{"formula": "HfTi2N3", "sg": "P-3m1", "case": "(10-10) surface, 8.0 Å film", "xc": "MACE-MPA-0 (machine-learned potential)", "E_surf [J m-2]": 2.53}
{"formula": "TaSiAs", "sg": "P4/nmm", "case": "Zr substituting for Ta, 25% Zr", "xc": "DFT-r2SCAN", "lattice parameter a [Å]": 3.526, "c [Å]": 7.981, "mean distance between the dopant and its 9 nearest neighbours [Å]": 2.741, "relative change in volume per atom [%]": 2.840}
{"formula": "MgCdS2", "sg": "R-3m", "case": "Al substituting for Cd, 1 in 7", "xc": "SevenNet-0 (machine-learned potential)", "ΔE_sub [eV]": -0.70}
{"formula": "potassium zinc oxide K2Zn6O7", "sg": "P4_2/mnm, No. 136", "case": "(110) facet, 7.7 Å thick film", "xc": "PBEsol+D3", "E_vac − EF [eV]": 3.08}
{"formula": "strontium telluride SrTe", "case": "(001) slab, ca. 13 Å thick", "xc": "DFT-PBE", "E_vac − E_VBM [eV]": 4.57}
{"formula": "As2Se3", "case": "sheet", "xc": "PET-OMat-S+D3(BJ) (machine-learned potential)", "formation energy per atom [eV/atom]": 0.04}
{"formula": "beta-Ga2O3", "sg": "C2/m, No. 12", "case": "(100) facet, 6.0 Å thick film", "xc": "GLLB-SC", "computed Eg [eV]": 4.70, "measured": "bulk Ga2O3 (β, C2/m): optical gap 4.7 eV (single crystal, (100) face, UV transmission)"}
{"formula": "hexagonal Li3Sb", "case": "(0001) facet, 4.2 Å thick film", "xc": "PW91", "remark": "doubtful: it includes the strain energy of another functional's geometry", "E_surf [J m-2]": 0.38}
{"formula": "Lu1 Nb1 O8 Sc1 Ta1", "sg": "P2, No. 3", "xc": "DFT-PBEsol", "average electron effective mass [mₑ]": 2.62}
{"formula": "Ge1 Sc2 Te4", "sg": "I-4m2, No. 119", "case": "(100) facet, 5.9 Å thick film", "xc": "DFT-PBE", "mean distance to the closest neighbouring atom [Å]": 2.784, "vertical distance between the film's topmost and bottommost nuclei [Å]": 3.757, "shortest interatomic contact [Å]": 2.752}
{"formula": "Nb2AlC MAX phase", "sg": "P6_3/mmc, No. 194", "case": "neutral C self-interstitial (C_i), -0.75% biaxial epitaxial strain on (0001) (ordered-phase indexing), 32-atom simulation cell, elemental phases as reference", "xc": "PET-OMAD-S (machine-learned potential)", "E_f [eV]": 1.02}
{"formula": "titanium molybdenum nitride TiMo3N4", "sg": "P-6m2, No. 187", "xc": "DFT-PBEsol", "lattice parameter a [Å]": 2.827, "c [Å]": 11.23}
{"formula": "Nb2 S5 Se3 W2", "sg": "P3m1, No. 156", "case": "neutral S-on-Se antisite (S_Se) (site 2 of 3), 48-site supercell, all Δμ = 0 relative to the elemental phases", "xc": "DFT (LDA)", "remark": "doubtful: it includes the strain energy of another functional's geometry", "E_f [eV]": -0.60}
{"formula": "Sr-Zn-Cu compound SrZn3Cu2", "sg": "P6/mmm, No. 191", "xc": "DFT (LDA)", "computed Eg [eV]": 0.00}
{"formula": "niobium vanadium selenide Nb3VSe8", "sg": "P3m1, No. 156", "case": "neutral Nb-site vacancy (v_Nb) (site 3 of 3), 36-atom supercell", "xc": "PBE+D3(BJ)", "mean density of states in a window of roughly ±0.4 eV centred on EF [states/eV per atom]": 0.645, "spin polarization P close to the Fermi level [%]": -6.59, "total spin moment ms of the cell [μB]": 3.005, "maximum site-projected spin moment [μB]": 0.845}
{"formula": "F6 Ge1 K1 Na1", "sg": "F-43m, No. 216", "case": "(110) facet, 5.9 Å thick film", "xc": "revPBE+D3(BJ)", "E_vac − E_VBM [eV]": 8.19}
{"formula": "K2NiF4-type Cs2CdCl4", "case": "(100) facet, 8.1 Å thick film", "xc": "DFT-PBE", "E_surf [J m-2]": 0.15}
{"formula": "O14 P4 Ti1 V1", "sg": "P1, No. 1", "case": "neutral O self-interstitial (O_i), 40-site supercell, all Δμ = 0 relative to the elemental phases", "xc": "DFT-r2SCAN", "remark": "doubtful: it includes the strain energy of another functional's geometry", "E_f [eV]": 1.96}
{"formula": "gallium aluminum antimonide Ga3Al2Sb5", "sg": "Cm, No. 8", "case": "neutral Sb-site vacancy (V_Sb) (site 4 of 5), 30-atom supercell", "xc": "vdW-DF-cx", "remark": "doubtful", "total spin moment ms of the cell [μB]": 0.292, "maximum site-projected spin moment [μB]": 0.070}
{"formula": "zirconium rhenium silicide ZrReSi", "sg": "P-62m, No. 189", "case": "(10-10) facet, 6.0 Å thick film", "xc": "DFT-PBEsol", "E_vac − EF [eV]": 4.04}
{"formula": "aluminum indium gallium arsenide Al2In2GaAs5", "sg": "Pm, No. 6", "xc": "DFT-PBE", "remark": "doubtful: it includes the strain energy of another functional's geometry", "formation energy per atom [eV/atom]": -0.32}
{"formula": "yttrium scandium indium nitride YScInN3", "sg": "I4mm, No. 107", "case": "(110) facet, 9.5 Å thick film", "xc": "DFT-PBE", "E_vac − E_VBM [eV]": 3.71}
{"formula": "L21 Co2FeGe", "xc": "MACE-MPA-0 (machine-learned potential)", "volume [Å^3/atom]": 11.8}
{"formula": "cadmium chromium sulfide CdCr2S4", "sg": "I4_1/amd, No. 141", "case": "Fe substituting for Cd (Fe_Cd), substitution level 1/4", "xc": "LAK", "remark": "doubtful", "computed widest band gap in the vicinity of the Fermi level [eV]": 0.702, "measured": "undoped CdCr2S4 (spinel, Fd-3m): optical gap 1.6 eV (298 K)"}
{"formula": "ScV4N5", "sg": "P4/mmm", "case": "(101) surface, 5.6 Å film", "xc": "DFT-PBEsol", "remark": "doubtful: the cells may differ in a second way, such as a distortion that only some of them made, so their differences needn't come from the stated change", "E_vac − EF [eV]": 3.05}
{"formula": "potassium lanthanum titanium oxide KLaTi2O6", "sg": "Amm2, No. 38", "case": "F substituting for O (F_O) (site 2 of 3), F doping level: 8.33%", "xc": "PBE0", "remark": "doubtful", "total spin moment ms of the cell [μB]": 0.000, "maximum site-projected spin moment [μB]": 0.000}
{"formula": "tungsten sulfide WS2", "case": "As substituting for S (As_S) in a sheet, substitution level 1/24", "xc": "DFT-r2SCAN", "lattice parameter a [Å]": 3.186, "thickness between the outermost atoms [Å]": 3.360, "mean distance between the dopant and its 3 nearest neighbours [Å]": 2.565, "change in the in-plane area per atom [%]": 0.220}
{"formula": "Mg-Ag-Au compound Mg4AgAu3", "sg": "Im-3m, No. 229", "xc": "DFT (LDA)", "bulk elastic modulus [GPa]": 98}
{"formula": "Ge-I", "xc": "PET-OMat-S (machine-learned potential)", "Voigt–Reuss–Hill shear modulus [GPa]": 41.93, "Hill-averaged Young's modulus [GPa]": 100.5, "elastic stiffness coefficient c11 [GPa]": 95.95, "elastic stiffness coefficient c12 [GPa]": 35.33, "elastic stiffness coefficient c44 [GPa]": 52.11, "Poisson's ratio (Voigt–Reuss–Hill average)": 0.198, "measured": "shear modulus 54.8 GPa, Young's modulus 130.3 GPa (cubic, 298 K), C11 129 GPa (diamond), C12 48.3 GPa (single crystal, 298 K), C44 67.7 GPa (diamond, single crystal, 300 K), Poisson's ratio 0.279"}
{"formula": "ZrSiO4", "sg": "I-4m2", "case": "(100) surface, 7.5 Å film", "xc": "HSE06@PBE", "E_vac − E_VBM [eV]": 7.10}
{"formula": "hcp Y", "case": "(0001) facet, 16.7 Å thick film", "xc": "WC", "mean density of states in a window of roughly ±0.2 eV centred on EF [states/eV per atom]": 2.227}
{"formula": "FeB-type ZrSi", "case": "neutral O in an interstitial position (O_i), 32-atom supercell", "xc": "DFT-PBE", "mean density of states in a window of roughly ±0.4 eV centred on EF [states/eV per atom]": 0.338}